Computed values

| Formula | Space group | System | Functional | Remark | Result |
|---|---|---|---|---|---|
| β-Si3N4 | P63/m | Zr on Si's site, neutral, 1e20 defects/cm³ | PBEsol (partly with r2SCAN force constants) + T-matrix and Boltzmann transport | the same calculation in r2SCAN missed its lab check; this method makes the pure crystal's conductivity far too high | average phonon-defect scattering rate at 2 THz due to force-constant changes only 1.8 ns⁻¹; average phonon-defect scattering rate at 3 THz due to force-constant changes only 18 ns⁻¹; average phonon-defect scattering rate at 4 THz due to force-constant changes only 42 ns⁻¹; average phonon-defect scattering rate at 6 THz due to force-constant changes only 170 ns⁻¹; average phonon-defect scattering rate at 8 THz due to force-constant changes only 140 ns⁻¹; average phonon-defect scattering rate at 12 THz due to force-constant changes only 85 ns⁻¹ |
| 3C-SiC | F-43m | Ti on C's site, charge +2, Ti relaxed off the site, like an interstitial beside a vacancy, no free-carrier scattering, 1e20 defects/cm³ | r2SCAN + T-matrix and Boltzmann transport | this method missed its lab check on dopants that give free carriers; the defect's scattering is probably a little low | average phonon-defect scattering rate at 2 THz due to force-constant changes only 0.42 ns⁻¹; average phonon-defect scattering rate at 3 THz due to force-constant changes only 2.6 ns⁻¹; average phonon-defect scattering rate at 4 THz due to force-constant changes only 11 ns⁻¹; average phonon-defect scattering rate at 6 THz due to force-constant changes only 180 ns⁻¹; average phonon-defect scattering rate at 8 THz due to force-constant changes only 230 ns⁻¹; average phonon-defect scattering rate at 12 THz due to force-constant changes only 200 ns⁻¹ |
| cubic boron arsenide | - | B-site Fe, uncharged, spin moment 1 μB per defect, 1e20 defects per cm³ | r2SCAN + T-matrix and Boltzmann transport | this method missed its lab check; leaves out scattering by the defect's spin or reorientation; rough, as its spin state depends on the k-points | average phonon-defect scattering rate at 1.5 THz due to force-constant changes only 130 ns⁻¹; average phonon-defect scattering rate at 2 THz due to force-constant changes only 620 ns⁻¹; average phonon-defect scattering rate at 3 THz due to force-constant changes only 76 ns⁻¹; average phonon-defect scattering rate at 4 THz due to force-constant changes only 73 ns⁻¹; average phonon-defect scattering rate at 6 THz due to force-constant changes only 75 ns⁻¹; average phonon-defect scattering rate at 8 THz due to force-constant changes only 59 ns⁻¹ |
| monoclinic gallium oxide | - | O-site N, N off-center from the threefold O site adjoining two tetrahedrally coordinated Ga, charge state +1, at 1×10²⁰ defects cm⁻³, excluding scattering by free carriers | HSE06 (partly with r2SCAN force constants) + T-matrix and Boltzmann transport | the same calculation in r2SCAN missed its lab check on dopants that give free carriers; the defect's scattering is probably a little low | average phonon-defect scattering rate at 1.5 THz due to force-constant changes only 0.88 ns⁻¹; average phonon-defect scattering rate at 2 THz due to force-constant changes only 4.9 ns⁻¹; average phonon-defect scattering rate at 3 THz due to force-constant changes only 16 ns⁻¹; average phonon-defect scattering rate at 4 THz due to force-constant changes only 64 ns⁻¹; average phonon-defect scattering rate at 6 THz due to force-constant changes only 76 ns⁻¹ |
| silicon-I | - | Ta at a substitutional site, uncharged, spin moment 1 μB per defect, 1e20 defects per cm³ | HSE06 (partly with r2SCAN force constants) + T-matrix and Boltzmann transport | the same calculation in r2SCAN missed its lab check; leaves out scattering by the defect's spin or reorientation; rough, as its electronic state depends on the k-points | average phonon-defect scattering rate at 1 THz due to force-constant changes only 0.49 ns⁻¹; average phonon-defect scattering rate at 1.5 THz due to force-constant changes only 2.8 ns⁻¹; average phonon-defect scattering rate at 2 THz due to force-constant changes only 10 ns⁻¹; average phonon-defect scattering rate at 3 THz due to force-constant changes only 120 ns⁻¹; average phonon-defect scattering rate at 4 THz due to force-constant changes only 200 ns⁻¹; average phonon-defect scattering rate at 6 THz due to force-constant changes only 94 ns⁻¹ |
| wurtzite zinc oxide | P63mc, No. 186 | Zn-site Fe, defect density 1e20 cm-3, +1 charge state, 5 unpaired spins, electron-phonon scattering not included | PBEsol (partly with r2SCAN force constants) + T-matrix and Boltzmann transport | the same calculation in r2SCAN missed its lab check on dopants that give free carriers; the defect's scattering is probably a little low; leaves out scattering by the defect's spin or reorientation; the longest shear waves are probably too slow | average phonon-defect scattering rate at 0.5 THz due to force-constant changes only 0.0032 ns⁻¹; average phonon-defect scattering rate at 1 THz due to force-constant changes only 0.048 ns⁻¹ |
| wurtzite gallium nitride | P63mc, No. 186 | Ga-site Bi, neutral, defect concentration 1 × 10²⁰ cm⁻³ | HSE06 (partly with r2SCAN force constants) + T-matrix and Boltzmann transport | the same calculation in r2SCAN missed its lab check | average phonon-defect scattering rate at 1 THz due to force-constant changes only 0.44 ns⁻¹; average phonon-defect scattering rate at 1.5 THz due to force-constant changes only 2.9 ns⁻¹; average phonon-defect scattering rate at 2 THz due to force-constant changes only 16 ns⁻¹; average phonon-defect scattering rate at 3 THz due to force-constant changes only 210 ns⁻¹; average phonon-defect scattering rate at 4 THz due to force-constant changes only 80 ns⁻¹; average phonon-defect scattering rate at 6 THz due to force-constant changes only 39 ns⁻¹ |
| rutile germanium dioxide | P42/mnm, No. 136 | Ge-site In, 1×10²⁰ cm⁻³ of defects in the -1 charge state, neglecting phonon-carrier scattering | PBEsol (partly with r2SCAN force constants) + T-matrix and Boltzmann transport | the same calculation in r2SCAN missed its lab check on dopants that give free carriers; the defect's scattering is probably a little low | average phonon-defect scattering rate at 1.5 THz due to force-constant changes only 0.32 ns⁻¹; average phonon-defect scattering rate at 2 THz due to force-constant changes only 0.90 ns⁻¹; average phonon-defect scattering rate at 3 THz due to force-constant changes only 10 ns⁻¹; average phonon-defect scattering rate at 4 THz due to force-constant changes only 73 ns⁻¹; average phonon-defect scattering rate at 6 THz due to force-constant changes only 68 ns⁻¹; average phonon-defect scattering rate at 8 THz due to force-constant changes only 100 ns⁻¹ |
| B1 magnesium oxide | - | Mg-site Ba, neutral, defect concentration 1 × 10²⁰ cm⁻³ | HSE06 (partly with r2SCAN force constants) + T-matrix and Boltzmann transport | the same calculation in r2SCAN missed its lab check | average phonon-defect scattering rate at 2 THz due to force-constant changes only 0.65 ns⁻¹; average phonon-defect scattering rate at 3 THz due to force-constant changes only 4.2 ns⁻¹; average phonon-defect scattering rate at 4 THz due to force-constant changes only 23 ns⁻¹; average phonon-defect scattering rate at 6 THz due to force-constant changes only 210 ns⁻¹; average phonon-defect scattering rate at 8 THz due to force-constant changes only 200 ns⁻¹; average phonon-defect scattering rate at 12 THz due to force-constant changes only 250 ns⁻¹ |
| diamond (carbon) | - | Sb at a substitutional site, uncharged, spin moment 1 μB per defect, 1e20 defects per cm³ | r2SCAN + T-matrix and Boltzmann transport | this method missed its lab check; leaves out scattering by the defect's spin or reorientation; rough, as its electronic state depends on the k-points; the force constants are rough; sensitive to a small gap between the defect's levels | average phonon-defect scattering rate at 4 THz due to force-constant changes only 0.73 ns⁻¹; average phonon-defect scattering rate at 6 THz due to force-constant changes only 4.3 ns⁻¹; average phonon-defect scattering rate at 8 THz due to force-constant changes only 18 ns⁻¹; average phonon-defect scattering rate at 12 THz due to force-constant changes only 220 ns⁻¹; average phonon-defect scattering rate at 16 THz due to force-constant changes only 200 ns⁻¹; average phonon-defect scattering rate at 24 THz due to force-constant changes only 120 ns⁻¹ |
| ZnInGaO4 | R3m | Li on Zn's site, ordered model, charge -1, no free-carrier scattering, 1e20 defects/cm³ | r2SCAN + T-matrix and Boltzmann transport | this method missed its lab check on dopants that give free carriers; the defect's scattering is probably a little low; the real, disordered material conducts heat much less well | average phonon-defect scattering rate at 0.5 THz due to force-constant changes only 0.0017 ns⁻¹; average phonon-defect scattering rate at 1 THz due to force-constant changes only 0.035 ns⁻¹; average phonon-defect scattering rate at 1.5 THz due to force-constant changes only 0.22 ns⁻¹; average phonon-defect scattering rate at 2 THz due to force-constant changes only 1.2 ns⁻¹; average phonon-defect scattering rate at 3 THz due to force-constant changes only 17 ns⁻¹; average phonon-defect scattering rate at 4 THz due to force-constant changes only 43 ns⁻¹ |
| zinc-blende GeSi | F-43m, No. 216 | Si-site Ca, ordered approximant, 1e20 defects/cc, charge state 0, Ca in its relaxed off-site position | HSE06 (partly with r2SCAN force constants) + T-matrix and Boltzmann transport | the same calculation in r2SCAN missed its lab check; rough, as its electronic state depends on the k-points; the real, disordered material conducts heat much less well; rough, as it relaxed to another structure than r2SCAN's; that move may be an artifact of one k-point; rough, as its distortion may be an artifact of one k-point | average phonon-defect scattering rate at 0.5 THz due to force-constant changes only 0.25 ns⁻¹; average phonon-defect scattering rate at 1 THz due to force-constant changes only 5.7 ns⁻¹; average phonon-defect scattering rate at 1.5 THz due to force-constant changes only 91 ns⁻¹; average phonon-defect scattering rate at 2 THz due to force-constant changes only 210 ns⁻¹; average phonon-defect scattering rate at 3 THz due to force-constant changes only 170 ns⁻¹; average phonon-defect scattering rate at 4 THz due to force-constant changes only 120 ns⁻¹ |
| bixbyite indium oxide | - | In-site Mo, In(C2) site, q = +3, without phonon-carrier scattering, n_def = 1e20 cm⁻³ | r2SCAN + T-matrix and Boltzmann transport | this method missed its lab check on dopants that give free carriers; the defect's scattering is probably a little low | average phonon-defect scattering rate at 0.5 THz due to force-constant changes only 0.077 ns⁻¹; average phonon-defect scattering rate at 1 THz due to force-constant changes only 1.1 ns⁻¹; average phonon-defect scattering rate at 1.5 THz due to force-constant changes only 5.7 ns⁻¹; average phonon-defect scattering rate at 2 THz due to force-constant changes only 22 ns⁻¹; average phonon-defect scattering rate at 3 THz due to force-constant changes only 110 ns⁻¹; average phonon-defect scattering rate at 4 THz due to force-constant changes only 120 ns⁻¹ |
| α-alumina | - | Al-site Si, 1×10²⁰ cm⁻³ of defects in the +1 charge state, neglecting phonon-carrier scattering | r2SCAN + T-matrix and Boltzmann transport | this method missed its lab check on dopants that give free carriers; the defect's scattering is probably a little low | average phonon-defect scattering rate at 2 THz due to force-constant changes only 0.019 ns⁻¹; average phonon-defect scattering rate at 3 THz due to force-constant changes only 0.13 ns⁻¹; average phonon-defect scattering rate at 4 THz due to force-constant changes only 0.57 ns⁻¹; average phonon-defect scattering rate at 6 THz due to force-constant changes only 7.4 ns⁻¹; average phonon-defect scattering rate at 8 THz due to force-constant changes only 32 ns⁻¹; average phonon-defect scattering rate at 12 THz due to force-constant changes only 55 ns⁻¹ |
| zinc-blende GaP | F-43m | F on P's site, charge +2, F relaxed off the site, no free-carrier scattering, 1e20 defects/cm³ | PBEsol (partly with r2SCAN force constants) + T-matrix and Boltzmann transport | the same calculation in r2SCAN missed its lab check on dopants that give free carriers; the defect's scattering is probably a little low | average phonon-defect scattering rate at 0.5 THz due to force-constant changes only 0.099 ns⁻¹; average phonon-defect scattering rate at 1 THz due to force-constant changes only 2.2 ns⁻¹; average phonon-defect scattering rate at 1.5 THz due to force-constant changes only 24 ns⁻¹; average phonon-defect scattering rate at 2 THz due to force-constant changes only 110 ns⁻¹; average phonon-defect scattering rate at 3 THz due to force-constant changes only 71 ns⁻¹ |
| zinc-blende aluminum arsenide | F-43m, No. 216 | As-site C, 1×10²⁰ cm⁻³ of defects in the -1 charge state, neglecting phonon-carrier scattering | r2SCAN + T-matrix and Boltzmann transport | this method missed its lab check on dopants that give free carriers; the defect's scattering is probably a little low | average phonon-defect scattering rate at 0.5 THz due to force-constant changes only 0.0036 ns⁻¹; average phonon-defect scattering rate at 1 THz due to force-constant changes only 0.079 ns⁻¹; average phonon-defect scattering rate at 1.5 THz due to force-constant changes only 0.66 ns⁻¹; average phonon-defect scattering rate at 2 THz due to force-constant changes only 3.4 ns⁻¹; average phonon-defect scattering rate at 3 THz due to force-constant changes only 38 ns⁻¹; average phonon-defect scattering rate at 4 THz due to force-constant changes only 83 ns⁻¹ |
| wurtzite indium nitride | - | In-site Sb, 1×10²⁰ cm⁻³ of defects in the +2 charge state, neglecting phonon-carrier scattering | HSE06 (partly with r2SCAN force constants) + T-matrix and Boltzmann transport | the same calculation in r2SCAN missed its lab check on dopants that give free carriers; the defect's scattering is probably a little low | average phonon-defect scattering rate at 0.5 THz due to force-constant changes only 0.0051 ns⁻¹; average phonon-defect scattering rate at 1 THz due to force-constant changes only 0.087 ns⁻¹; average phonon-defect scattering rate at 1.5 THz due to force-constant changes only 0.48 ns⁻¹; average phonon-defect scattering rate at 2 THz due to force-constant changes only 1.8 ns⁻¹; average phonon-defect scattering rate at 3 THz due to force-constant changes only 20 ns⁻¹; average phonon-defect scattering rate at 4 THz due to force-constant changes only 29 ns⁻¹ |
| zinc-blende gallium arsenide | - | Fe interstitial, neutral charge state, spin moment 2 μB, defect density 1×10²⁰ cm⁻³ | r2SCAN + T-matrix and Boltzmann transport | this method missed its lab check; leaves out scattering by the defect's spin or reorientation | average phonon-defect scattering rate at 0.5 THz due to force-constant changes only 0.025 ns⁻¹; average phonon-defect scattering rate at 1 THz due to force-constant changes only 0.49 ns⁻¹; average phonon-defect scattering rate at 1.5 THz due to force-constant changes only 4.5 ns⁻¹; average phonon-defect scattering rate at 2 THz due to force-constant changes only 34 ns⁻¹; average phonon-defect scattering rate at 3 THz due to force-constant changes only 30 ns⁻¹; average phonon-defect scattering rate at 4 THz due to force-constant changes only 7.2 ns⁻¹ |
| wurtzite beryllium oxide | - | O-site Cl, 1×10²⁰ cm⁻³ of defects in the +1 charge state, neglecting phonon-carrier scattering | PBEsol (partly with r2SCAN force constants) + T-matrix and Boltzmann transport | the same calculation in r2SCAN missed its lab check on dopants that give free carriers; the defect's scattering is probably a little low | average phonon-defect scattering rate at 3 THz due to force-constant changes only 0.17 ns⁻¹; average phonon-defect scattering rate at 4 THz due to force-constant changes only 0.62 ns⁻¹; average phonon-defect scattering rate at 6 THz due to force-constant changes only 4.1 ns⁻¹; average phonon-defect scattering rate at 8 THz due to force-constant changes only 35 ns⁻¹; average phonon-defect scattering rate at 12 THz due to force-constant changes only 61 ns⁻¹; average phonon-defect scattering rate at 16 THz due to force-constant changes only 62 ns⁻¹ |
| BN | F-43m | W on B's site, charge +1, 2 unpaired electrons, no free-carrier scattering, 1e20 defects/cm³ | HSE06 (partly with r2SCAN force constants) + T-matrix and Boltzmann transport | the same calculation in r2SCAN missed its lab check on dopants that give free carriers; the defect's scattering is probably a little low; leaves out scattering by the defect's spin or reorientation; from a small supercell, whose images affect the defect strongly | average phonon-defect scattering rate at 3 THz due to force-constant changes only 0.61 ns⁻¹; average phonon-defect scattering rate at 4 THz due to force-constant changes only 2.2 ns⁻¹; average phonon-defect scattering rate at 6 THz due to force-constant changes only 19 ns⁻¹; average phonon-defect scattering rate at 8 THz due to force-constant changes only 180 ns⁻¹; average phonon-defect scattering rate at 12 THz due to force-constant changes only 180 ns⁻¹; average phonon-defect scattering rate at 16 THz due to force-constant changes only 130 ns⁻¹ |
| cubic indium phosphide | F-43m, No. 216 | In-site Zr, 1×10²⁰ cm⁻³ of defects in the +1 charge state, neglecting phonon-carrier scattering | HSE06 (partly with r2SCAN force constants) + T-matrix and Boltzmann transport | the same calculation in r2SCAN missed its lab check on dopants that give free carriers; the defect's scattering is probably a little low | average phonon-defect scattering rate at 0.5 THz due to force-constant changes only 0.059 ns⁻¹; average phonon-defect scattering rate at 1 THz due to force-constant changes only 1.4 ns⁻¹; average phonon-defect scattering rate at 1.5 THz due to force-constant changes only 11 ns⁻¹; average phonon-defect scattering rate at 2 THz due to force-constant changes only 31 ns⁻¹; average phonon-defect scattering rate at 3 THz due to force-constant changes only 15 ns⁻¹ |